Computed values

r2SCAN+rVV10 run on single Ca atom on freestanding 1H-MoS₂ monolayer with two adjacent S vacancies in the top S layer, where it lands from below finished: Bader charge of Ca = 1.51 e, Hirshfeld moment of Ca = 0.00 μB, net spin moment = 0 μB, shortest Ca-S distance = 2.56 Å